First-principles data

RPA@PBEsol run on Ti2InGe (space group P4/mmm, #123) (remark: doubtful: it includes the strain energy of another functional's geometry) finished: heat of formation = -0.34 eV/atom
DFT-LDA run on TiMoSeTe3 (space group P-6m2, #187) (remark: doubtful: it includes the strain energy of another functional's geometry) finished: heat of formation = -0.53 eV/atom